Simulation summary

polar orthorhombic (Pca21) HfO2 with Be on 3.12% of the cation sites and compensating vacancies on 1.56% of the O sites, (111) film at -2% biaxial strain, one quasi-random Hf31BeO63 cell, uniform polarization reversal with oxygen crossing the cation planes, through Pbcm by DFT-PBEsol (remark: not checked against measurements) → energy barrier for polarization reversal 144.1 meV per formula unit, energy of the polarization-reversed state with respect to the starting state, for a fixed dopant arrangement 9.4 meV per formula unit, P<sub>s</sub> = ΔP/2 along the c axis 68.0 μC/cm2
borosilicate glass with a 4:15 molar ratio of boron to silicon (model composition Si<sub>30</sub>B<sub>8</sub>O<sub>72</sub>), reaction Si-O + HCl → Si-Cl + H-O of one molecule with one Si-O bond, at one 1.62 Å bond picked for a low transition state, with the attacked Si bonded to 4 O, and the leaving O to 2 Si at an angle of 127° to the bond by rev-vdW-DF2 on r²SCAN+rVV10 geometries (remark: the same calculation in r2SCAN+rVV10 missed its lab check on reaction energies; the glass is a bond-switching model) → ΔE<sub>r</sub> with respect to the isolated gas molecule and the empty glass host (exothermic if < 0) 0.65 eV
thermal ALD of Ir on Ir(111) using Ir(C<sub>2</sub>H<sub>4</sub>)<sub>2</sub>(acac) and HCHO, doses: 10 Pa for 2 s then 100 Pa for 10 s, with 5 s purges, acac: acetylacetonate by a mean-field microkinetic model on rev-vdW-DF2 (worse than guessing on published processes) (remark: this model missed its lab check; the model has no sink for the precursor's carbon, so any that stays limits growth; no growth of Ir, with solid C favoured; that may be false, as this functional puts deposition too far uphill) → net GPC (Ir, 200 °C) 0.090 atoms/nm²
Ta<sub>24</sub>Ti<sub>36</sub>N<sub>40</sub> (amorphous), melt-quenched by DFT-PBEsol (remark: a learned potential made the glass) → DOS at the Fermi level 0.51 states/(eV atom)
trigonal tantalum hemicarbide [P-3m1, trigonal], N at a vacancy trap on the C sublattice, N next to 6 Ta, including the vacancy's formation, N taken from N2 gas, removed C referred to the pure element by DFT (r2SCAN) (remark: not checked against measurements) → solution energy without ZPE correction -0.78 eV, ZPE-corrected solution energy -0.76 eV
alpha-Al2O3 [R-3c], Mg on Al's site next to N on O's site, charge +3, C1 symmetry, local vibrational mode: the highest of 2 by HSE06 at r²SCAN's lattice (remark: its lab check passed, but had no case like this) → harmonic wavenumber 1201 cm^-1
InGaZnO<sub>4</sub> (space group R3m) doped with 1.4×10²¹ cm⁻³ Ge on 11.1% of the Zn sites, crystal with Ga and Zn in separate layers, periodic array of neutral dopants, at the undoped r2SCAN lattice, site symmetry m, no spin-orbit coupling by HSE06 on r²SCAN geometries (remark: not checked against measurements) → Fermi energy above the conduction band edge for jellium doping of the pure host to the same electron density 2.001 eV
single adatom of Co on Al(111) with one quarter of its top-layer sites taken by Mn by transition-state theory on PBEsol (remark: not checked against measurements; the adatom is metastable, as it's lower once it enters or rearranges the surface; the adatom is partly embedded, or the surface buckles under it; functionals disagree on its spin; the added element's arrangement is assumed; the prefactor is assumed, and may be tenfold off) → Γ<sub>ex</sub> per path for adatom exchange with a surface atom at 25 °C 1.7e+10 s⁻¹, Γ<sub>ex</sub> per path for adatom exchange with a surface atom at 100 °C 6.9e+10 s⁻¹, Γ<sub>ex</sub> per path for adatom exchange with a surface atom at 250 °C 3.7e+11 s⁻¹
interfacial As dangling bond backed by three Ga, with H added, in HfO<sub>2</sub>/GaAs(110), 1.1 Å into the GaAs from interface 2, the lower (110) face of GaAs against HfO2 by HISS (remark: one site in one model; one charge is only metastable; a lower structure may be missing; the passivant doesn't stay bonded at the defect; the defect moves or rebonds away from this site; a nearby site is lower; a lower state of another sort isn't counted; includes a wider rearrangement of the stack; its depth differs with its charge; the same calculation in HSE06 missed its lab check) → energy of the -1/-2 transition level relative to the valence-band edge of GaAs 1.71 eV
reaction Ni(EtCp)* → Ni* + (EtCp)* on Al-terminated Ni2Al3(10-11) by harmonic transition-state theory on rev-vdW-DF2 (remark: this method missed its lab check on barriers; the surface itself rearranges; a lower minimum than the products' lies just after the saddle; DFT didn't follow the whole path) → log10 k<sub>b</sub> (s⁻¹ per site, unit coverages) at 300 °C 3.9
orthorhombic hafnium oxide [Pca2<sub>1</sub>, orthorhombic], F-Ti pair (F<sub>O</sub>–Ti<sub>Hf</sub>), charge +2, spin 1/2, on the O site with 3 Hf at a mean 2.10 Å, about C1 symmetry, nucleus: O with 1 Ti at 1.88 Å and 2 Hf at 2.26 to 2.51 Å, 2.23 Å from the atom with the most spin by hybrid DFT (HSE06) (remark: the electron may be partly the host's own) → smallest-magnitude principal value of the ¹⁷O hyperfine tensor 10.4 MHz, oxygen-17 hyperfine interaction tensor eigenvalue with the middle absolute value 11.2 MHz, ¹⁷O HFC principal value A<sub>ii</sub> (greatest in magnitude) -175 MHz, core spin-polarisation contribution to A<sub>iso</sub>(¹⁷O) 54.5 MHz
amorphous GaZnO_x (Ga/Zn = 2/1), Zn atom (bonded to 4 O; 3.34 Å from the defect) at interstitial H (charge +1; as a hydroxyl; nearest metals Ga at 2.2 Å, Ga at 2.4 Å, Ga at 2.6 Å, Ga at 3.1 Å and Zn at 3.3 Å) by HSE06 on r²SCAN geometries (remark: such values missed their lab check; a learned potential made the glass) → C_Q (e²qQ/h) of ⁶⁷Zn 16.7 MHz
orthorhombic LuAlSi [Cmcm, orthorhombic], (110) top surface, current in that plane and perpendicular to [1-10], single crystal with fully diffuse surfaces by r²SCAN + a Boltzmann size-effect model (remark: not checked against measurements; its bulk resistivity comes from a calculation that missed its lab check) → resistivity of a 5 nm wide square wire at 295 K 56.8 uOhm cm, resistivity of a 10 nm wide square wire at 295 K 34.8 uOhm cm, resistivity of a 20 nm wide square wire at 295 K 23.7 uOhm cm
α-cristobalite SiO<sub>2</sub>(101) slab bearing 4.9 single silanols (≡Si-OH) per square nanometer of surface, band of the O-H stretch of weakly hydrogen-bonded OH bonded to Si (the lower in wavenumber of 2 such; 2 modes per cell) at the reacting site before the step O-H* + HfI4 → O-HfI3* + HI, 1.6 nm² cell by HSE06-D3(BJ) → average interatomic distance in the bonds that stretch 0.964 angstrom
amorphous InZnO_x (In/Zn = 5/1), In atom (bonded to 6 O; 3.07 Å from the defect) at an O vacancy holding two H (charge 0; as two H on metals; the missing O was bonded to 3 In; nearest metals In at 1.8 Å, In at 2.3 Å, In at 2.4 Å, In at 3.1 Å and In at 3.3 Å) by DFT (r2SCAN) (remark: such values missed their lab check, which had only other elements; a learned potential made the glass) → ¹¹⁵In C_Q -151 MHz, asymmetry η<sub>Q</sub> of the quadrupole coupling tensor 0.88
one Pb atom on free-standing monolayer 1T-HfSe2 with two Se vacancies, one in each face and as close as they can be by HSE06+rVV10 on r²SCAN+rVV10 geometries (remark: the same calculation in r2SCAN+rVV10 missed its lab check; may not be converged; the empty opening is metastable) → transition-state energy for penetration relative to the free atom -2.79 eV, E<sub>TS</sub> for penetration vs. adatom on the pristine sheet -0.89 eV